First-principles data

InScO3 (P63/mmc) / MACE-MPA-0 (machine-learned potential) / min. optical phonon freq. at Γ (imag. as negative) 67.31 cm⁻¹
2H-NbSe2 / rev-vdW-DF2 / D(E) averaged from about 0.2 eV below to about 0.2 eV above E_F 0.972 states/eV per atom
Cr6ZnGeC2 (P4/mmm) / MACE-MPA-0 (machine-learned potential) / min. optical phonon freq. at Γ (imag. as negative) 65.12 cm⁻¹
zinc-blende SeZn / SevenNet-l3i5 (machine-learned potential) / E_form -0.7 eV/atom; vs measured: formation enthalpy = -163 kJ/mol, or -0.8447 eV/atom (298 K)